Computed values

formula & symmetry & case & functional & remark & electron affinity (EA) [eV] & experimental value \\
\hline
(010)-oriented brookite titanium dioxide surface & Pbca & O-terminated, with Ti beneath, from the bulk band edges & DFT (r2SCAN) & - & 5.40 & TiO2 (phase not stated): electron affinity 4.1 eV (from conduction band minimum versus vacuum) \\
(100)-oriented Cu7YO12 surface & Im-3 & terminated by 2 O, with 2 O and 4 Cu beneath, from the bulk band edges & hybrid DFT (HSE06) & - & 5.33 & - \\
Ge4Sb2Te7 & R-3m & (0001) surface, ending in Te over Sb, from the bulk band edges & hybrid DFT (HSE06) & - & 3.95 & - \\
(100)-oriented SrBaSi surface & Pnma & Ba-terminated, with Sr beneath, from the bulk band edges & DFT (r2SCAN) & The ionisation energy lies outside the usual range, so it may be wrong & 1.60 & - \\